ScV2B6 in P6/mmm, (10-10) surface, 13.6 Å film | DFT-HSE06 | calculated band gap Eg: 0.00 eV
Au6Ag5Sn in C2/m | HSE12s | calculated band gap Eg: 0.00 eV
KErTe2 in R-3m, #166 | BEEF-vdW | calculated band gap Eg: 0.00 eV
Ni5O8 in C2/m, #12 | PBEsol+DMFT (remark: not the ground state) | calculated band gap Eg: 0.88 eV
Ba2LaRh in P4/nmm, (100) surface, 6.1 Å film | DFT-HSE06 | calculated band gap Eg: 0.00 eV
Zr2Pd2InSb in I-42d | PBE0 | calculated band gap Eg: 1.27 eV
Fe13CoIr2 in P4/mmm, #123 | DFT-HSE06 | calculated band gap Eg: 0.00 eV
Y4Al2O in I4/mmm | DFT (LDA) | calculated band gap Eg: 0.00 eV
(100) Zr3Cr2N5 surface in C2/m, #12, 8.8 Å thick film | DFT-HSE06 | calculated band gap Eg: 0.00 eV
LaPtPdIn in P-6m2, (11-20) surface, 4.6 Å film | DFT-r2SCAN | calculated band gap Eg: 0.00 eV
SrI2 in R-3m, #166, 2D sheet, thickness of 3 layers | GW (G0W0 from r2SCAN) | calculated band gap Eg: 6.46 eV
TlInF3 in C2/m, #12 | HISS | calculated band gap Eg: 3.55 eV
Sr6HfO8 in Fm-3m, #225 | DFT-r2SCAN | calculated band gap Eg: 4.07 eV
Y3CuO in Cmcm, #63 | DFT-HSE06 | calculated band gap Eg: 0.00 eV
Cs2NaScH6, (110) surface slab, thickness of about 9 Å, with substitution of the outermost H by F | DFT-HSE06 | calculated band gap Eg: 4.18 eV
Au4InSb in F-43m | DFT-HSE06 | calculated band gap Eg: 0.00 eV